{"compound": "GaN(0001), with OH on three in four of the top Ga atoms and H2O on the rest, after adsorbing 3.8 HF per nm²", "system": "1.05 nm² cell", "method": "r2SCAN+rVV10", "remark": "a rebuilt layer, which a real surface needn't reach; from a provisional projection; the polar slab has an unscreened field; the starting surface has a lower form", "mean ICOHP of the intact N–Ga back bonds before modification, for surface N bonded to 1 H of the added atoms [eV]": -5.79, "mean ICOHP of the intact N–Ga back bonds after modification, for surface N bonded to 1 added H [eV]": -5.60}